compound  symmetry  case  theory  remark  result
indium dangling bond with two P neighbours and one O neighbour plus an added H atom, near an Al2O3/InP(001) (In-terminated) interface  -  depth 0.3 Å in InP from interface 2, between its lower cation-terminated (001) face and Al2O3  r2SCAN  one site in one model; shallow levels aren't counted; a lower structure may be missing; a form with H as a separate proton is probably lower  equilibrium defect charge state across the full band gap of InP 0.00 e
Mo3Al  Pm-3n  Zn migration by the vacancy mechanism, on Mo's site, paired with a vacancy of Mo, rich limits set by the pure elements or spontaneous vacancies, ignoring other compounds  optB86b-vdW on r2SCAN geometries  the same calculation in r2SCAN missed its lab check; an upper bound; diffusion in real samples may be far faster  activation energy of diffusion with equilibrium vacancies, Mo-rich 5.62 eV; activation energy of diffusion with equilibrium vacancies, Al-rich 5.32 eV
4H-SiC  P63mc  Hf on C's site, 4H polytype, hexagonal (h) C site, neutral, Hf relaxed off the site, like an interstitial beside a vacancy  r2SCAN + T-matrix  not checked against measurements  lowest resonant phonon-scattering frequency, sharp or broad, from the scattering phase shifts 2.8 THz
amorphous InGaO_x (In/Ga = 1/5)  -  O atom (bonded to 1 In and 2 Ga at 1.85 to 2.12 Å), defect-free, melt-quenched sample 6  LAK on r2SCAN geometries  such values missed their lab check; a learned potential made the glass  ¹⁷O quadrupole coupling constant (C_Q) 5.22 MHz
amorphous GaZnO_x (Ga/Zn = 1/2)  -  Zn atom (bonded to 4 O; to 5 O without the defect; 3.79 Å from the defect) at interstitial H (charge -1; as a hydroxyl; nearest metals Zn at 2.4 Å, Zn at 2.4 Å, Ga at 2.5 Å, Zn at 2.9 Å and Zn at 3.1 Å)  r2SCAN  such values missed their lab check; a learned potential made the glass; metals trap two of the electrons, and in HSE06 such forms are almost never as stable as charge +1; includes a lasting rearrangement of the glass  ⁶⁷Zn NMR quadrupolar coupling parameter C_Q -15.8 MHz; quadrupolar asymmetry parameter ηQ 0.21
adsorbate-free GaAs(110)  -  neutral Sn atom on Ga's site, 1.35 nm² surface cell  RPBE//r2SCAN+rVV10  r2SCAN+rVV10 missed its lab check  E_seg(6→surface), negative = favourable -1.03 eV; subsurface segregation energy from layer 6 to layer 2, negative if favored -0.39 eV; segregation energy from the sixth atomic layer to the third atomic layer, negative if favourable -0.22 eV; layer-6-to-layer-4 segregation energy, negative values favour segregation -0.13 eV
monoclinic ZrO2  #14  boron incorporated on the zirconium sublattice (B(Zr)), -1 charge state, B relaxes to an interstitial-like position next to the vacated site  HSE06 (partly with r2SCAN force constants) + T-matrix  not checked against measurements; the defect's scattering is probably a little low; a charged defect's resonance can depend on the cell's size; the host's anharmonic force constants fit less well than usual  lowest resonant phonon-scattering frequency, sharp or broad, from the scattering phase shifts 5.9 THz
cleavage of the ring–SiH2 bond in cyclo[CH(SiH2)CHCHCHCH]*, giving (Cp)* and SiH2*, on the (110) face of the tetragonal phase of MoSi2 terminated by Mo/Si  -  -  r2SCAN+rVV10//rev-vdW-DF2  not checked against measurements  reaction energy at infinite separation of the adsorbed species 0.06 eV
Co(0001) with an adatom  -  reaction Co(hfac)* + Hhfac(g) → Co(hfac)2* + 0.5 H2(g) at the added Co atom (originally bonded to 3 Co), 1.31 nm² surface cell  RPBE//r2SCAN+rVV10  not checked against measurements; a state may be metastable; crowded by its periodic images  reaction energy of the ligand's uptake 0.53 eV
SiH3N(CH3)2 adsorbed on Si-terminated MnP-type RhSi(011) (axes b < a < c) precovered with 3.8 N(CH3)2 per nm²  -  surface cell area 1.58 nm²  optB88-vdW//rev-vdW-DF2  the same calculation in rev-vdW-DF2 missed its lab check on clean surfaces; an adsorbed state may be short-lived; it may split as it lands; it binds differently on the clean surface  change in adsorption energy relative to the clean surface (positive = weaker binding) 1.19 eV
gaseous SiF2BrI  -  name: bromodifluoroiodosilane  binary-encounter-Bethe (BEB) theory on G0W0 levels//ωB97X-D3(BJ)  this method missed its lab check  peak electron-impact total ionization cross section (TICS) 13.2 Å²
interstitial H near the interface of SiO2 on the polar faces of GaN  -  1.6 Å into the amorphous SiO2 from interface 1, the Ga face, (0001), of GaN against SiO2, bonded to 1 O at charge +1, bonded to 1 Ga at charge -1  r2SCAN  one site in one model; the same calculation in HSE06 missed its lab check  trap energy ET − EV for the +1/-1 transition, with respect to the GaN valence band 1.81 eV
aqueous cleavage of the Si-O bond of SiF-O at a corner of the prism Si6O9, on the edge between its two triangles, whose other corners bear H (a cluster model of SiO2) by HF with H3O⁺  -  associative reaction path, 1 M etchant as a preformed complex, 3 added explicit waters  r2SCAN-D4/SMD//B3LYP-D4  this method missed its lab check  Gibbs free energy of the reactant complex relative to the separated reactants at 25 °C 37.1 kJ/mol; Gibbs energy of activation for TS1 measured from the separated reactants (Si-F formation and H transfer, 25 °C) 55.2 kJ/mol; Gibbs free energy of the intermediate (adduct) relative to the separated reactants at 25 °C 46.4 kJ/mol; Gibbs energy of the Si–O cleavage/H-transfer transition state TS2 at 25 °C relative to the reactants at infinite separation 66.3 kJ/mol; free energy of the product complex with respect to the isolated reactants at 25 °C 19.6 kJ/mol
HfO2/SiO2 bilayer on (001) silicon  -  O atom (bonded to 1 Si at 1.62 Å and 1 Al at 1.70 Å with an angle of 136°; bonded to the added Al; at the Si/SiO2 interface at the channel's upper face) at a Si dangling bond (backed by two Si and one O) with Al in place of the Si (charge 0; 0.7 Å into the Si from the Si/SiO2 interface at the channel's upper face) in a stack  PBEsol ΔSCF on HSE06 geometries  atoms' shifts narrowly missed their lab check; one small model of the interface  shift in the oxygen 1s binding energy from its average in the interior of the amorphous SiO2 on the channel's upper face in the structure without the defect -1.60 eV; initial-state component of the O 1s BE shift with respect to the mean line in the undefected amorphous SiO2 on the channel's upper face -0.53 eV; final-state (core-hole screening) term of the O 1s binding-energy shift relative to the average line in the amorphous SiO2 on the channel's top face without the defect -1.07 eV
hafnium zirconium oxide (HfZrO4)  #7  defect pair of aluminum incorporated on the hafnium sublattice and carbon incorporated on the oxygen sublattice (Al(Hf)–C(O)), polar orthorhombic phase, Hf and Zr in alternate (001) planes, charge +3, at a 3-fold site of O, C1 symmetry, local vibrational mode: the 2nd highest of 3, an asymmetric O-C-O stretch  PBEsol at r2SCAN's lattice  its lab check passed, but had no case like this  harmonic wavenumber 1274 cm^-1
amorphous InZnO_x (In/Zn = 1/2)  -  O atom (bonded to 2 In and 2 Zn; 2.92 Å from the defect) at interstitial H (charge +1; as a hydroxyl; nearest metals Zn at 2.4 Å, Zn at 2.4 Å, Zn at 2.5 Å, Zn at 2.6 Å and In at 2.6 Å)  r2SCAN  not checked against measurements; a learned potential made the glass; without the cell's charged background, about 0.2 eV higher per unit of positive charge; with the core hole its sign may differ  ΔEB(O 1s, initial state) with respect to the pristine-film O average 0.38 eV; defect-induced initial-state shift in the O 1s binding energy of the same atom 0.06 eV
decomposition of adsorbed SiFCH3 to adsorbed CH3 and adsorbed SiF on the Pt(111) surface  -  -  harmonic transition-state theory on RPBE//rev-vdW-DF2  -  log10(kf/s⁻¹) at 200 °C 4.4; log10(kf/s⁻¹) at 300 °C 5.7; log10(kf/s⁻¹) at 400 °C 6.7; log10 kb (s⁻¹ per site, unit coverages) at 300 °C 4.8
hydroxylated m-HfO2(-111), OH_t = 2.3 nm⁻² and OH_br = 2.3 nm⁻² (t = terminal, br = bridging)  -  reaction O-GaEt2* + H2O → O-GaEt(OH)* + C2H6 (co-reactant's ligand exchange; following O-H* + GaEt3 → O-GaEt2* + C2H6; the grafted Ga is bonded to one O and one OH of the surface), 1.31 nm² surface cell  r2SCAN+rVV10  the saddle covers only a later part of the step  lower bound on the imaginary frequency of the transition state 992 cm^-1
titanium nitride (TiN)  #225  periodically ordered alloy containing 1 Ta_Ti per 8 Ti lattice sites, neutral Ti7TaN8 cell of symmetry Fm-3m, in tension along [100], other stresses relaxed  r2SCAN  -  dilatation at 15% applied strain in tension 10.1 %; dilatation at 17.5% applied strain in tension 11.7 %
adsorbed CH3C(O)CHC(CH2)O on Al-terminated NiAl(100)  -  -  rev-vdW-DF2  this method missed its lab check  ΔEf (vs. CH4(g), H2O(g), H2(g)) 1.42 eV
amorphous TaC with one added Zr atom  -  relaxation started from the biggest holes in the network, averaged over sites  r2SCAN  a learned potential made the glass  Bader charge of Zr at its equilibrium site 1.64 e; Zr Bader volume at the local minimum 13.0 Å³; magnetic moment on Zr at its relaxed site 0 μB; dNN of Zr at its relaxed site 2.21 angstrom
hydroxylated w-ZnO(0001) with a bridging OH coverage of 5.6 nm⁻²  -  surface Zn atom (bonded to 3 O, and to N of the adsorbate; 1.2 Å below the adsorbate-free surface's top heavy atom) beside the adsorbed product of the step O-SnMe(NMe2)2* + H2O → O-SnMe(NMe2)(OH)* + HNMe2 (earlier: SnMe(NMe2)3 binds at O-H and loses NMe2 as HNMe2), surface coverage 0.92 nm⁻²  HSE06 ΔSCF on r2SCAN+rVV10 geometries  its lab check passed, but had no case like this; the slab has an unscreened polarization field; the slab's own field lowers the top's lines by roughly 0.2 eV against the substrate's; its calibration, in a metal, may not carry over; the product may have lower forms  EB(Zn 2p3/2) (adsorbate-free surface E_vac = 0, calibrated to one experimental line) 1024.35 eV
B_Ti in TiSi(210) (Si/Ti-terminated, site depth 5.1 Å)  -  b shortest, a longest axis, B relaxes away from the substitutional position  rev-vdW-DF2  this method missed its lab check on pure metals  formation energy of substitutional B at the Ti site relative to BH3(g) − 3/2 H2(g) and Ti(s) 2.67 eV
Re diffusion along the coincidence interface of Rh(111) with Al-terminated α-Al2O3(0001)  -  matched at 3:1 surface cells, rotated by 30°, Al2O3 strained by -2.2% and -2.2%  r2SCAN  this method missed its lab check; an idealized interface; the cell's two interfaces act on each other across the thin layer  energy penalty for substitutional occupancy by Re relative to its most stable state there 0.00 eV; energy of the Re–vacancy pair on the Rh lattice sites above the Re ground-state configuration there 0.63 eV
zinc blende InP  -  gold incorporated on the indium sublattice (Au(In)), charge +1, spin 3/2, about Td symmetry, nucleus: In with 4 P at 2.56 Å, 7.22 Å from the atom with the most spin, mean of 12 alike  DD-PBE0 on HSE06 geometries  the ground state is unsure; the isotropic part lacks core polarization  A_iso(¹¹⁵In) -5.38 MHz; axial component of the ¹¹⁵In hyperfine tensor, (A∥ − a_iso)/2 -0.12 MHz
wurtzite GaN  #186  defect pair of lithium incorporated on the gallium sublattice and the lithium interstitial (Li(Ga)–Li(i)), charge 0, spin 1/2, about Cs symmetry, nucleus: Ga with 4 N at 1.93 to 1.96 Å, 1.94 Å from the atom with the most spin  PBEsol on HSE06 geometries  -  ⁶⁹Ga quadrupolar coupling constant CQ 12.1 MHz; local spin population from Voronoi analysis -0.003 electrons
reaction CHCHCHCHCH* + O* → CHCHCCHCH* + OH* on the Ir(100) surface  -  -  r2SCAN+rVV10//rev-vdW-DF2  not checked against measurements  reaction energy at infinite separation of the adsorbed species -1.07 eV
amorphous InGaZnO4 with 6.9 OH per nm²  -  band of the O-H stretch of OH bonded to Ga (one mode per cell) at the reacting site before the step O-H* + MoO2Cl2 → O-MoO2Cl* + HCl, 1.2 nm² cell  rev-vdW-DF2  such values missed their lab check in r2SCAN+rVV10; one small patch, and a learned potential made the glass  harmonic wavenumber 3670 cm^-1
2H-MoSe2  P63/mmc  Pb on Mo's site  r2SCAN+rVV10  -  Bader charge of the Pb atom in charge state +1 0.96 e; Bader charge of the Pb atom in charge state 0 0.96 e; Bader charge of the Pb atom in charge state -1 0.96 e; Bader charge of the Pb atom in charge state -2 0.94 e
SiO2 film on Si3N4  -  added Al atom (bonded to 3 N at 1.85 to 1.91 Å; 2.1 Å into the amorphous Si3N4 from the interface) at a Si dangling bond (backed by three N) with Al in place of the Si (charge -3; spin moment 1 μB; 2.1 Å into the amorphous Si3N4 from the interface) in a stack  PBEsol ΔSCF on HSE06 geometries  atoms' shifts narrowly missed their lab check; one small model of the interface; the mean of any spin-split line; includes a move of the unpaired electrons, which photoemission may not show  Al 2p peak position (binding energy, amorphous Si3N4 VBM at zero, calibrated to one experimental peak) 70.71 eV
H diffusion away from the bulk at the Si-terminated ZrSi2(021) surface  -  axes c < a < b, the most weakly bound atom of an adsorbed layer of 9.8 H atoms/nm² (6 per cell), with the others left on the surface, from its most stable site up to 2.58 Å deep to that on the surface, no tunneling  r2SCAN+rVV10 + harmonic transition-state theory on rescaled rev-vdW-DF2 geometries and vibrations  not checked against measurements  decimal logarithm of the rate constant k in reciprocal seconds at 200 °C 10.7; decimal logarithm of the rate constant k in reciprocal seconds at 300 °C 11.1; decimal logarithm of the rate constant k in reciprocal seconds at 400 °C 11.5
bare Mo(110)  -  band of the C-H stretch of CH bonded to two C and two Mo (4 modes per cell) at the reacting site after the step RuCp2 → Ru(C5H5)* + C5H5*, 1.1 nm² cell  PBEsol  such values missed their lab check in r2SCAN+rVV10; the product may have lower forms  intensity-weighted centroid of the harmonic frequencies 3036 cm^-1